First-principles data

Calculations on Au1 Na2 (I4/mcm, tetragonal) (r2SCAN lattice parameters and atomic positions) with HSE06 + Boltzmann transport with a constant relaxation time (remark: the same calculation in r2SCAN missed its lab check on Hall coefficients for a constant mean free path; a component's sign depends on the scattering that is assumed; so anisotropic that a polycrystal's value can lie far from the mean) yield a 295 K ordinary Hall coeff. (low field, B along a, − for electrons, + for holes) of -1.39 ×10⁻¹⁰ m³/C, a R_H (ordinary, B → 0, B ∥ c, T = 295 K, negative if electron-like) of 1.19 ×10⁻¹⁰ m³/C and an ordinary ⟨R_H⟩ (295 K, B → 0, orientation average) of -0.530 ×10⁻¹⁰ m³/C.